Compound	System	Method	Remark	Smallest Ta-Mo spacing around the Ta solute [Å]	net Bader charge of the Ta solute [e]	Hirshfeld magnetic moment of the tantalum solute [Bohr magnetons]	Voronoi volume of the Ta solute [Å³]
Ta at the coincidence interface of Mo(110) with Ta-terminated WC-type TaN(0001)	preferred site, area per solute 1.05 nm², surface cell ratio 15:14, relative rotation 0.4°, residual TaN strain 1.4% / -0.7%	DFT-r2SCAN	an idealized interface, with no sites tried inside the TaN	2.71	0.62	0.00	16.0